First-principles data

| compound | symmetry | system | theory | remark | highest phonon wavenumber at q = 0 (without LO–TO splitting) [cm^-1] |
|---|---|---|---|---|---|
| MnFe2Pd3 | P4/mmm | - | DFT (r2SCAN) | not the ground state; without LO-TO splitting | 244 |
| molybdenum trisulfide | Imma | +2% (001) biaxial strain | GFN1-xTB (tight binding) | without LO-TO splitting | 407 |
| RhRuAl2 | Fm-3m | - | DFT (PBEsol) | without LO-TO splitting | 345 |
| NbSe2I2 | C2/m | - | r²SCAN+D3(BJ) | without LO-TO splitting | 341 |
| TaRu3Ge2 | P4/mmm | - | HSEsol | without LO-TO splitting | 256 |
| Ga4NP2Bi | Pmm2 | - | DFT (r2SCAN) | doubtful: the cell may not be fully relaxed; without LO-TO splitting | 434 |
| ZrTa2Ti3 | P4/mmm | - | DFT (PBEsol) | without LO-TO splitting | 242 |
| Sn3ZnO4 | Amm2 | -3% (001) biaxial strain, out-of-plane dimension fixed | MACE-MPA-0+D3(BJ) (machine-learned potential) | without LO-TO splitting | 545 |